DFT results

r2SCAN+rVV10 gives one Zn atom on free-standing monolayer h-BN with a four-atom hole (one N and its three neighbours) whose 6 rim atoms are replaced by O (at the transition state for passing through) an out-of-plane distance from the center plane of the sheet of 0.00 angstrom, a Bader charge of Zn of 0.14 e, a Hirshfeld moment on Zn of 0.00 μ_B, a N↑ − N↓ of 0 μ_B, a shortest zinc–oxygen distance of 2.59 angstrom and a shortest zinc–boron distance of 2.96 angstrom.

harmonic transition-state theory on rev-vdW-DF2 predicts that H2* + O* → OH* + H* on RuAl (100), Al-terminated surface (remark: this method missed its lab check on barriers) has a log10(kf/s⁻¹) at 200 °C, per site at unit coverages of 7.2, a log10(kf/s⁻¹) at 300 °C, per site at unit coverages of 7.5, a log10(kf/s⁻¹) at 400 °C, per site at unit coverages of 7.7 and a log10 of the backward rate constant in site⁻¹ s⁻¹ at 300 °C and unit coverages of 7.9.

RPBE-D3//r2SCAN+rVV10 gives SF4 on low-cristobalite SiO2(101) with OSiMe3 and OH densities of 2.4 and 2.4 per nm², respectively (coverage 0.61 per nm², reacted: split into CH3SF3 (with CH3 from the surface, unbound) and F (on Si), 1 S-F bond opened) (remark: not checked against measurements; one of several forms of this termination; other products may be lower) a reactive chemisorption energy, gas-phase reference (negative = exothermic) of -2.36 eV.

r2SCAN gives a C vacancy with 4 N in place of 4 Si beside it near the interface of SiO2 on the polar faces of 4H-SiC (at a depth of 3.8 Å in 4H-SiC, measured from interface 1 between its Si face (0001) and SiO2) (remark: one site in one model; includes a wider rearrangement of the stack; the same calculation in HSE06 missed its lab check) a +3/+2 trap level above the valence band edge of 4H-SiC of 0.01 eV, a +2/+1 trap level above the valence band edge of 4H-SiC of 0.56 eV and a +1/0 trap level above the valence band edge of 4H-SiC of 1.53 eV.

PBEsol ΔSCF on r2SCAN+rVV10 geometries predicts that a surface Ni atom (bonded to 5 Si, and to C of the adsorbate; 0.2 Å above the adsorbate-free surface's top heavy atom) beside reacted Mo(CO)6 (split into C5MoO5 (on Ni and Si) and CO (on Ni)) on bare, unpassivated NiSi(010) (space group No. 62, Pnma setting, b shortest) (coverage 0.89 × 10¹⁴ cm⁻²) (remark: its lab check passed, but had no case like this; the thin slab distorts; the surface is metastable, as it has a lower form; its calibration, in a metal, may not carry over; other products may be lower) has a binding energy of the Ni 2p3/2 photoemission line (zero at the Fermi level, calibrated using one measured line) of 853.46 eV.

LDA gives the Ba2ZrO4 member of the Ruddlesden-Popper homologous series (biaxially strained (001) film, ε = +2%, space group P42/ncm) (remark: not checked against measurements) a strain-induced energy change ΔE from the zero-stress state of 61.2 meV per formula unit and an average in-plane stress (tensile positive) of 4.1 GPa.

HSE06 on r2SCAN+rVV10 geometries gives a free-standing (110) slab of tetragonal (P42/nmc) HfO2 with 5 cation layers (clean slab with symmetry constraints, indexed to a 3.6 × 3.6 × 5.2 Å bulk cell) (remark: not checked against measurements; keeps its phase only while its symmetry is held; the k-mesh can miss a band edge) a VBM depth below the mean vacuum level of the two faces of 8.20 eV, an average electron affinity (EA) of the top and bottom surfaces of 3.18 eV and a theoretical bandgap energy (counting any surface states) of 5.0 eV.

PBEsol gives O-deficient, Dy-doped monoclinic ZrO2 (P21/c), 12.5% of cation sites holding Dy and 3.12% of O sites empty for charge neutrality (zero external stress, random alloy modelled by one Zr28Dy4O62 SQS) (remark: not checked against measurements; a more distorted form of the stress-free polar phase is lower) a relative energy with respect to the ferroelectric Pca2_1 phase of -41.5 meV per formula unit.

rev-vdW-DF2 gives the reaction Mo((CH3)3CN)2(N(CH3)2)2* + H* → Mo((CH3)3CN)2(N(CH3)2)* + HN(CH3)2* on Mo/N-terminated β-Mo2N(001) (remark: this method missed its lab check; the program warned about an electronic state; the saddle is only one stage's, and another may be higher; DFT didn't follow the whole path) a reaction barrier referenced to the separately adsorbed reactants of 1.71 eV.

r2SCAN with HSE06 band edges gives Cu_{i} in C-type Y2O3 (remark: a lower state may be missing; the carriers may be the host's own; such peaks were too low in GaN) a free-to-bound emission peak (radiative electron capture, initial q = +2) of 2.71 eV.

TASK on r2SCAN+rVV10 geometries predicts that a shorted capacitor of polar (Pca21) Hf0.5Zr0.5O2 (111) between Ru(0001) electrodes (6 cation planes thick, ordered alloy, hcp Ru strained to fit the film, abrupt single-domain model, polarization counted from cubic fluorite) (remark: not checked against measurements) has a through-thickness electric field in the film (positive along P, negative against it) of 1.5 MV/cm.

transition-state theory on r2SCAN+rVV10 gives dichlorobis(cyclopentadienyl)hafnium adsorbed on a full inhibitor layer of butanethiol (bound by BuSH → C4H9S* + ½ H2; 6.1 per nm²) on bare Cu(111) surface (1.48 nm² supercell, gas pressure 10 Pa) (remark: not checked against measurements; with estimated vibrations) a log10 θeq of the intact molecule at 250 °C, neglecting reactions of -10.3.

PBE0-D3(BJ)//ωB97X-D3(BJ) gives the gas-phase ion-pair formation e⁻ + CF3CHO → CF3⁻ + HCO⁺ + e⁻ (parent molecule: trifluoroacetaldehyde) (remark: not checked against measurements) a thermodynamic threshold energy at 0 K of 10.29 eV.

a collision-limit estimate on r2SCAN-D4//PBE0-D3(BJ) predicts that the gas-phase reaction Cu(hfac)(C2Me2) → Cu(hfac) + butyne (C2Me2: 2-butyne, butyne: 2-butyne, hfac: hexafluoroacetylacetonato) (remark: not checked against measurements) has a log10 of the upper limit to the high-pressure-limit rate constant (s⁻¹) at 200 °C of -4.1, a log10 of the upper limit to the high-pressure-limit rate constant (s⁻¹) at 300 °C of -0.1 and a log10 of the upper limit to the high-pressure-limit rate constant (s⁻¹) at 400 °C of 2.7.

DD-PBE0 gives a-In-Zn-O (In:Zn = 2:1) containing an H_i defect (avg. over sites) (remark: a learned potential made the glass; not checked against measurements) a lowest single-step proton hopping barrier between O atoms, charge state +1 of 0.75 eV.

r2SCAN + T-matrix and Boltzmann transport gives C_{O} in periclase (MgO) (defect charge -2, concentration 1e20 cm⁻³, carrier-phonon scattering not included) (remark: this method missed its lab check on dopants that give free carriers; the defect's scattering is probably a little low) a mean phonon-defect scattering rate at 2 THz (force-constant perturbation only) of 0.091 ns⁻¹, a mean phonon-defect scattering rate at 3 THz (force-constant perturbation only) of 0.56 ns⁻¹, a mean phonon-defect scattering rate at 4 THz (force-constant perturbation only) of 3.0 ns⁻¹, a mean phonon-defect scattering rate at 6 THz (force-constant perturbation only) of 48 ns⁻¹, a mean phonon-defect scattering rate at 8 THz (force-constant perturbation only) of 160 ns⁻¹ and a mean phonon-defect scattering rate at 12 THz (force-constant perturbation only) of 160 ns⁻¹.